Computed values

Ru(0001) surface with a 1/4 ML p(2×2) oxygen adlayer in hcp hollow sites, N atom (in C6H18HfN3; bonded to 2 C and Hf; one of 2 alike) of the adsorbed product of the step Hf(NMe2)4 → Hf(NMe2)3* + NMe2*, surface concentration Γ = 0.99 nm⁻² by PBEsol ΔSCF on r2SCAN+rVV10 geometries (remark: its lab check passed, but had no case like this; the product may have lower forms; the hole is probably overscreened in this small cell) => core-level N 1s binding energy (from the Fermi level, calibrated to one measured line) 397.88 eV
amorphous WO3 with 4.1 OH per nm² (a model of tungsten's native oxide), reaction Ru(dmbd)(CO)3 → C9H9O3Ru* + H* (by C-H scission; Ru(dmbd)(CO)3 = tricarbonyl(2,3-dimethylbutadiene)ruthenium), 1.46 nm² cell, gas at 10 Pa by transition-state theory on HSE06-D3(BJ)//r2SCAN+rVV10 (remark: r2SCAN+rVV10 missed its lab check on sticking probabilities; one patch of a glass that a learned potential made; the product can fall back, so it assumes a further step that takes 1 s; with estimated vibrations) => log10 of the net rate per site in s⁻¹, ignoring competing reactions (150 °C) -24.7, log10 of the net rate per site in s⁻¹, ignoring competing reactions (250 °C) -22.9, log10 of the net rate per site in s⁻¹, ignoring competing reactions (350 °C) -21.7, log10 of the net rate per site in s⁻¹, ignoring competing reactions (450 °C) -20.7
Zr + Pb system (two neutral atoms in free space), lowest state found, impact parameter b = 0, vs. E_cm by scalar-relativistic CCSD(T) (remark: not checked against measurements; lacks spin-orbit coupling, which matters here) => distance of closest approach (at 1 eV) 2.146 Å, distance of closest approach (at 3 eV) 2.045 Å, distance of closest approach (at 30 eV) 1.573 Å, distance of closest approach (at 100 eV) 1.262 Å
the gas-phase dissociative ionization e⁻ + Ta(NH2)2 → Ta(NH2)⁺ + NH2 + 2 e⁻ by ωB97M-V//ωB97X-D3(BJ) (remark: not checked against measurements; a ground state's spin is unsure) => thermochemical threshold energy at 0 K 11.39 eV